Calculated properties

* La2GaN3 in C2/c, (010) surface, against: GaN: HSE06, as a correction to r2SCAN+rVV10 (remark: about 1.5 eV more on a face of like energy) IP (HSE06) 2.73 eV, electron affinity (EA) from the HSE06 hybrid functional 0.10 eV
* Sn2B2O7 in C2/m, no. 12: the study of doping limits (r2SCAN, against HSE06's band edges) VBM-referenced Fermi energy at the hole-doping limit 1.64 eV, n-type Fermi-level pinning position below the conduction band edge -0.60 eV
* (023) YAcSe3 surface in Cmcm, no. 63: r2SCAN+rVV10 surface energy 0.80 J m⁻²
* Gd2MoO6 in I41/acd: r²SCAN mean atomic volume 13.4 Å³ per atom
* Na7Mg8CdOF23 in Pm, no. 6: HSE06 calculated band gap 4.90 eV
* Mg4ZnO5 in Cmc21: HSE06 net magnetization 0.00 μB per atom
* MgHfN2 in I41/amd: r2SCANh heat of formation -1.70 eV atom⁻¹
* CsY3Sb2Te2 in R-3m, no. 166: HSE06 calculated minimum direct band gap 1.59 eV
* V4Au2C3 in C2/m, no. 12: r²SCAN theoretical density 10.09 g/cm^3, formation energy ΔE_cp relative to the most competing phases 4 meV atom⁻¹, cohesive energy 5.88 eV atom⁻¹, density of states at the Fermi level 0.50 per eV per atom
* SiHSF in Pm, no. 6: r2SCAN+rVV10 net magnetization 0.00 μB per atom
* ZnAl2Te2Se2 in C2, no. 5: the study of doping limits (r2SCAN+rVV10, against HSE06's band edges) VBM-referenced Fermi energy at the hole-doping limit 0.59 eV, n-type Fermi-level pinning position below the conduction band edge 0.44 eV, lower of the n-type and p-type doping limits 0.44 eV
* Ir4Cu2Ga9 in P-4c2, (100) surface: r²SCAN surface energy 1.40 J m⁻²
* (001) CsIr2B2 surface in I4/mmm, no. 139: r2SCAN+rVV10 surface energy 0.45 J m⁻²
* Cs8BaTi2O9 in P-1: r²SCAN mean atomic volume 25.3 Å³ per atom
* La4MgRu9Rh6As48 in R-3, no. 148: r²SCAN calculated band gap 0.00 eV
* La7Sc8ThO24 in P-1, (01-2) surface: r²SCAN surface energy 1.20 J m⁻²
* Ba2SiSe2S2 in P2_1/m, no. 11: DD-r2SCANH with spin-orbit coupling calculated band gap 4.35 eV
* Ru8GeSi7 in Pm-3m, no. 221: PBEsol mean atomic volume 12.5 Å³ per atom
* ScZrBe2Si2 in P-3m1, no. 164: r²SCAN shear modulus μ 107 GPa, Young's modulus E 249 GPa
* Mg3Te2I2 in P-3m1, (0001) surface: r²SCAN E_vac − E_VBM 5.69 eV
* ZnAl6As4Se4 in P-42_1m, no. 113: HSE06 calculated minimum direct band gap 2.36 eV
* MgNiSi in P4/nmm, no. 129: r²SCAN heat of formation -0.39 eV atom⁻¹
* Ti5Mo2Zn2C6 in R3m, no. 160: r²SCAN theoretical density 6.21 g/cm^3, formation energy ΔE_cp relative to the most competing phases 44 meV atom⁻¹, cohesive energy 6.22 eV atom⁻¹, density of states at the Fermi level 0.34 per eV per atom
* Y2RhPt5 in P-3m1, no. 164: r²SCAN bulk modulus K 183 GPa
* KNiO2 in C2/m, no. 12: r2SCAN+U (remark: the magnetic order is undecided) maximum local magnetic moment 0.83 Bohr magnetons, μ_0M 0.17 T, lowest energy among non-FM spin configurations, referenced to FM 0.0 meV per magnetic atom
* DyAsTe in P4/nmm: r²SCAN heat of formation -1.32 eV atom⁻¹
* Re7CN2 in P6_3/mmc, no. 194: r²SCAN mean atomic volume 11.8 Å³ per atom
* HfNb2C3 in P6_3/mmc, no. 194: r²SCAN heat of formation -0.73 eV atom⁻¹
* MgZnS2 in I-42d, no. 122: r²SCAN heat of formation -1.30 eV atom⁻¹
* Ce6PtZrO15 in Fmmm, no. 69: r²SCAN bulk modulus K 190 GPa
* cubic BaTiO3 in Pm-3m, (110) surface: r2SCAN+rVV10 surface energy 1.42 J m⁻²
* Cu3Tl2S2 in I213: r2SCAN+rVV10 mean atomic volume 20.3 Å³ per atom